DFT results

formula	space group	system	theory	remark	result
Co₂Pd	P3̄m1	Fe_Co, 1 in 18	PET-OMat-S (machine-learned potential)	-	substitution energy -0.1 eV
4H-Ag	P63/mmc	neutral Ag vacancy (site 1 of 2), 36-atom cell	WC	doubtful	density of states within about 0.4 eV of the Fermi level 0.284 states/eV per atom